Computed values

amorphous SiO$_{2}$ with 4.1×10¹⁴ OH/cm², reaction O-H* + Hf(NMe2)4 → O-Hf(NMe2)3* + HNMe2 (Hf(NMe2)4 = tetrakis(dimethylamido)hafnium) at a full inhibitor layer of trimethoxy(propyl)silane (bound by Si(nPr)(OMe)3 + H* → SiC5H13O2* + CH4O; 2.8 per nm²), 1.45 nm² slab cell, gas phase at 10 Pa / transition-state theory on rev-vdW-DF2//r2SCAN+rVV10 (remark: not checked against measurements; from a constrained structure, not a true saddle; one patch of a glass that a learned potential made; the slab has a lower form; with estimated vibrations) / log10 of the net rate per site in s⁻¹, ignoring competing reactions (150 °C) -31.3 / log10 of the net rate per site in s⁻¹, ignoring competing reactions (250 °C) -26.4 / log10 of the net rate per site in s⁻¹, ignoring competing reactions (350 °C) -23.0